With r²SCAN, we obtain for pyrochlore manganese pyroantimonate an E_f of -1.68 eV/atom.
With r2SCAN+rVV10, we obtain for Sr2(CN2)F2 (space group P-3m1) an E_f of -2.41 eV/atom.
Experiment gives Sr3Fe2O6 (I4/mmm) a formation enthalpy of -684.6 kcal/mol (298 K). Calculations on Ruddlesden-Popper Sr3Fe2O6 with r²SCAN yield an E_f of -2.52 eV/atom.
In experiments on Al2Si2O7 (metakaolinite), the formation enthalpy is -792.7 kcal/mol (298 K). With r²SCAN, we obtain for Al2Si2O7 (space group C2/c) an E_f of -3.15 eV/atom.
With r2SCAN+U, we obtain for the zinc vanadium oxide ZnVO3 (space group C2/c) an E_f of -2.15 eV/atom.
Calculations on the barium silver gallium selenide Ba4AgGa5Se12 (space group P-4) with HSE06 yield an E_f of -1.32 eV/atom.
Calculations on FeCo2Al4 intermetallic (space group I4/mmm) with r²SCAN yield an E_f of -0.33 eV/atom.
Calculations on Pt7Sn8OsS8 (space group P1) with r²SCAN yield an E_f of -0.56 eV/atom.
With r²SCAN, we obtain for HfCu intermetallic (space group P4/nmm) an E_f of -0.16 eV/atom.
With r²SCAN, we obtain for the lanthanum thorium nitride LaThN2 (space group R-3m) an E_f of -1.70 eV/atom.
With r²SCAN, we obtain for the scandium nitride Sc9N5 (space group Cm) (spin-restricted) an E_f of -1.50 eV/atom.
With HSEsol, we obtain for Tl2Cu2SnS4 (space group Ibam) an E_f of -0.40 eV/atom.
Calculations on Li8BaPd4 (space group I4/mmm) with r²SCAN yield an E_f of -0.34 eV/atom.
With GGA-PBEsol, we obtain for the barium nickel tantalum oxide Ba7NiTa16O48 (space group Cm) an E_f of -2.95 eV/atom.
With r2SCAN+U, we obtain for CaMnSnO4 (space group Pnma) an E_f of -2.30 eV/atom.
With r2SCANh, we obtain for Ag2CdSiS4 (space group Pmn21) an E_f of -0.61 eV/atom.
Calculations on FeV15Si8O56 (space group R3) with r²SCAN yield an E_f of -2.50 eV/atom.
Calculations on GeTe3 (space group Pmm2) with r2SCAN+rVV10 yield an E_f of 0.06 eV/atom.
Calculations on Sb10Se3 (space group R-3m) with r2SCAN+rVV10 yield an E_f of -0.09 eV/atom.
With GGA-PBEsol, we obtain for the zirconium carbide Zr3C2 (space group R-3m) an E_f of -0.79 eV/atom.
Calculations on Ti2GeO6 (space group Ibam) with HSE06 yield an E_f of -2.65 eV/atom.
Calculations on the silver aluminum molybdenum oxide Ag8Al7MoO16 (space group P-3m1) with r²SCAN yield an E_f of -2.03 eV/atom.
Calculations on the rhodium hafnium titanium oxide RhHf7Ti16O48 (space group P1) with r²SCAN yield an E_f of -3.31 eV/atom.
Calculations on Zn8Fe4(NO4)(PO4)7 (space group P1) with r2SCAN+U yield an E_f of -2.00 eV/atom.